First-principles data

Task: estimate the HSE06 result for SrAl₂As₂ (P2/m).
Answer: calculated Eg^dir 1.28 eV and calculated band gap with SOC 1.03 eV

Q: What does r2SCAN+U give for Ba₂YFe₃O₈ (P4/mmm)?
A: The energy above the convex hull is 1 meV/atom and the volumetric mass density is 6.00 g/cc.

Q: What does r²SCAN give for ordered PdIn₀.₇₅Al₀.₂₅ (P4/mmm)?
A: The ħω_p is 7.20 eV, the Fermi velocity vF (rms) is 10.4 ×10⁵ m/s, the product of resistivity and mean free path is 10.1 ×10⁻¹⁶ Ω m², the minimum unscreened plasma frequency is 6.64 eV, the ħω_p (max) is 7.46 eV and the figure of merit ρλ along the optimal transport axis is 9.27 ×10⁻¹⁶ Ω m².

Q: What does r²SCAN give for Cs₃Ac(PO₄)₂ (P2₁/m)?
A: The EFG tensor eigenvalue Vzz for Ac is -21.2 ×10²¹ V/m² and the asymmetry parameter η of the Ac EFG tensor is 0.20.

Q: What does r²SCAN give for TlPtF₆ (R3̄)?
A: The formation energy from the elements is -1.7 eV per atom.

Q: What does r2SCAN+rVV10 give for Y₃SbAs₂ (P3̄m1)?
A: The centre of gravity of the occupied As 4s states with respect to the Fermi energy is -10.56 eV, the occupation n_4p per As atom is 4.0 and the centre of gravity of the occupied As 4p states with respect to the Fermi energy is -2.49 eV.

Q: What does r²SCAN give for ScPtSi (P-6m2)?
A: The CIELAB lightness is 75, the CIELAB a* is 1, the b* is -1 and the chroma (C*ab) is 1.

Q: What does r²SCAN give for Dy2GeO5 (C2/c)?
A: The bulk-to-shear modulus ratio is 1.41, the compressional wave velocity is 4.60 km s⁻¹, the S-wave velocity VS is 2.77 km s⁻¹, the average acoustic velocity is 3.07 km s⁻¹, the Debye temperature (ΘD) is 379 K and the κL,min is 0.97 W m⁻¹ K⁻¹.

Task: estimate the r²SCAN result for NaAu₄Ga₂ (P2₁/c).
Answer: Fermi-level density of states g(EF) in the presence of SOC 0.21 per eV per atom

Task: estimate the r²SCAN result for La₃Ni₂Sn₃ (Cmcm).
Answer: Bader volume averaged over La sites 24.2 Å³, Bader volume averaged over Ni sites 19.6 Å³ and Bader volume averaged over Sn sites 29.8 Å³

Task: estimate the r2SCAN+rVV10 result for Cs₂NaTlI₄ (P2/m).
Answer: occupation n_5p per Cs atom 6.0, occupied Cs 5p band center relative to the valence band maximum -7.65 eV, occupation n_6s per Tl atom 2.0, occupied Tl 6s band center relative to the valence band maximum -3.66 eV, occupation n_6p per Tl atom 1.0 and occupation n_5p per I atom 5.6

Q: What does r²SCAN give for Ga₅As₃S₃ (Pmm2)?
A: The effective electron mass in the a direction is 0.14 m₀, the electron effective mass along c is 0.19 m₀ and the me* along b is 0.21 m₀.